| Compound | Space group | Functional | Total magnetic moment per atom [Bohr magnetons per atom] |
|---|---|---|---|
| BiGeO₈TaTh | I-4 | HSE06 | 0.00 |
| AsCsF₆ | P4₂/mmc | PBE | 0.00 |